{"compound": "wurtzite GaN", "space_group": "P63mc", "system": "interstitial N next to interstitial N, charge +2, Cs symmetry, local vibrational mode: the 8th highest of 8 found about its light atoms, in a phonon gap", "method": "DFT (r2SCAN)", "remark": "its lab check passed, but had no case like this; the defect has a further local mode, which wasn't calculated", "harmonic vibrational frequency [cm-1]": 351}
{"compound": "α-cristobalite SiO2(101) slab bearing 4.9 single silanols (≡Si-OH) per square nanometer of surface", "system": "band of the C-H stretch of CH bonded to two C and Hf (8 modes per cell) at the reacting site after the step O-H* + Hf(MeCp)2Me(OMe) → O-Hf(MeCp)2(OMe)* + CH4, 1.6 nm² supercell", "method": "rev-vdW-DF2", "remark": "such values missed their lab check in r2SCAN+rVV10; the product may have lower forms", "mean harmonic wavenumber weighted by IR intensity [cm-1]": 3163}
{"compound": "bare buckled-dimer Si(100)-p(2×2) surface", "system": "band of the C-H stretch of CH3 bonded to N (one mode per cell) at the reacting site after the step Hf(NEtMe)4 → Hf(NEtMe)3* + NEtMe*, 1.2 nm² supercell", "method": "rev-vdW-DF2", "remark": "the product may have lower forms", "harmonic frequency [cm-1]": 2904}
{"compound": "bixbyite In2O3", "space_group": "Ia-3", "system": "C on O's site next to N on O's site, charge +3, C1 symmetry, local vibrational mode: the highest of 7, shared by the defect's C and N", "method": "PBEsol at r2SCAN's lattice", "remark": "its lab check passed, but had no case like this", "harmonic vibrational frequency [cm-1]": 1494}